DFT results

[HSE06] Cs₂KRbAu₂P₂ (space group Pm, No. 6) (remark: without LO-TO splitting): top optical phonon = 300 cm⁻¹